Computed values

interstitial H atom near the interface of In$_{0.5}$Ga$_{0.5}$As strained in-plane to InP(001), 3.4 Å into the InP layer from interface 1, coordination 1 P (q = +1) and 1 In (q = -1)
functional: HSE06 hybrid DFT
remark: one site in one model; one charge is only metastable; its depth differs with its charge; this method missed its lab check
ε(+1/-1) − E$_{VBM}$, InP: 1.30 eV
E$_{CBM}$(InP) − ε(+1/-1): 0.02 eV
ε(0/-1) − E$_{VBM}$, In$_{0.5}$Ga$_{0.5}$As: 0.54 eV
E$_{CBM}$(In$_{0.5}$Ga$_{0.5}$As) − ε(0/-1): -0.02 eV
ε(0/-1) − E$_{VBM}$, InP: 1.00 eV
E$_{CBM}$(InP) − ε(0/-1): 0.32 eV

an In dangling bond (backed by two P and one O) with Si in place of the In near the interface of Al2O3 on In-terminated InP(001), 0.4 Å into the InP from interface 1, the upper cation-terminated (001) face of InP against Al2O3
functional: HSE06 hybrid DFT
remark: one site in one model; one charge is only metastable; the defect moves or rebonds away from this site; a nearby site is lower; a lower state of another sort isn't counted; this method missed its lab check
ε(0/-2) − E$_{VBM}$, InP: 2.39 eV
ε(-1/-2) − E$_{VBM}$, InP: 1.87 eV